{"compound": "Cs2Al2Sb2O7", "space_group": "P-3m1, no. 164", "system": "121Sb Mössbauer spectrum", "method": "r2SCAN meta-GGA", "isomer shift against InSb (Sb) [mm/s]": -1.16, "quadrupole coupling (Sb) [mm/s]": 14.36, "field gradient Vzz (Sb) [×10²¹ V/m²]": -32.7, "field gradient's asymmetry (Sb)": 0.00}
{"compound": "Ca2InBiSb", "space_group": "P21/m", "system": "121Sb Mössbauer spectrum", "method": "r2SCAN+rVV10", "isomer shift against InSb (Sb) [mm/s]": 1.36, "quadrupole coupling (Sb) [mm/s]": -9.17, "field gradient Vzz (Sb) [×10²¹ V/m²]": 20.9, "field gradient's asymmetry (Sb)": 0.28}
{"compound": "LiCuSbO4", "space_group": "Imma, no. 74", "system": "121Sb Mössbauer spectrum", "method": "r2SCAN meta-GGA", "isomer shift against InSb (Sb) [mm/s]": 7.38, "quadrupole coupling (Sb) [mm/s]": -4.32, "field gradient Vzz (Sb) [×10²¹ V/m²]": 9.85, "field gradient's asymmetry (Sb)": 0.52}
{"compound": "Ti10BSb6", "space_group": "P-31m", "system": "121Sb Mössbauer spectrum", "method": "r2SCAN meta-GGA", "isomer shift against InSb (Sb) [mm/s]": 1.93, "quadrupole coupling (Sb) [mm/s]": 6.14, "field gradient Vzz (Sb) [×10²¹ V/m²]": -14.0, "field gradient's asymmetry (Sb)": 0.86}
{"compound": "Sc3CSbN", "space_group": "P-3m1", "system": "121Sb Mössbauer spectrum", "method": "r2SCAN meta-GGA", "isomer shift against InSb (Sb) [mm/s]": -1.02, "quadrupole coupling (Sb) [mm/s]": 16.12, "field gradient Vzz (Sb) [×10²¹ V/m²]": -36.8, "field gradient's asymmetry (Sb)": 0.00}
{"compound": "Sr2Ir4SbAs3", "space_group": "P-4m2, no. 115", "system": "121Sb Mössbauer spectrum", "method": "r2SCAN meta-GGA", "isomer shift against InSb (Sb) [mm/s]": 1.72, "quadrupole coupling (Sb) [mm/s]": 7.26, "field gradient Vzz (Sb) [×10²¹ V/m²]": -16.6, "field gradient's asymmetry (Sb)": 0.00}
{"compound": "copper antimony disulfide", "space_group": "P-1, no. 2", "system": "121Sb Mössbauer spectrum", "method": "r2SCAN+rVV10", "isomer shift against InSb (Sb) [mm/s]": -5.01, "quadrupole coupling (Sb) [mm/s]": 9.08, "field gradient Vzz (Sb) [×10²¹ V/m²]": -20.7, "field gradient's asymmetry (Sb)": 0.41}
{"compound": "Zn3Sb4O6F6", "space_group": "I-43m, no. 217", "system": "121Sb Mössbauer spectrum", "method": "r2SCAN meta-GGA", "isomer shift against InSb (Sb) [mm/s]": -4.64, "quadrupole coupling (Sb) [mm/s]": 16.93, "field gradient Vzz (Sb) [×10²¹ V/m²]": -38.6, "field gradient's asymmetry (Sb)": 0.00}
{"compound": "CsBaSb", "space_group": "P63/mmc, no. 194", "system": "121Sb Mössbauer spectrum", "method": "r2SCAN+rVV10", "isomer shift against InSb (Sb) [mm/s]": 1.22, "quadrupole coupling (Sb) [mm/s]": -0.52, "field gradient Vzz (Sb) [×10²¹ V/m²]": 1.18, "field gradient's asymmetry (Sb)": 0.00}
{"compound": "Gd2SbI2", "space_group": "P-3m1, no. 164", "system": "121Sb Mössbauer spectrum", "method": "r2SCAN+rVV10", "isomer shift against InSb (Sb) [mm/s]": 1.60, "quadrupole coupling (Sb) [mm/s]": -0.47, "field gradient Vzz (Sb) [×10²¹ V/m²]": 1.06, "field gradient's asymmetry (Sb)": 0.00}
{"compound": "BaPt2BiSb", "space_group": "P21/m, no. 11", "system": "121Sb Mössbauer spectrum", "method": "r2SCAN+rVV10", "isomer shift against InSb (Sb) [mm/s]": -0.08, "quadrupole coupling (Sb) [mm/s]": 7.43, "field gradient Vzz (Sb) [×10²¹ V/m²]": -16.9, "field gradient's asymmetry (Sb)": 0.35}
{"compound": "Ti6InSb2", "space_group": "P-62m", "system": "121Sb Mössbauer spectrum", "method": "r2SCAN meta-GGA", "isomer shift against InSb (Sb) [mm/s]": 2.20, "quadrupole coupling (Sb) [mm/s]": -3.53, "field gradient Vzz (Sb) [×10²¹ V/m²]": 8.04, "field gradient's asymmetry (Sb)": 0.00}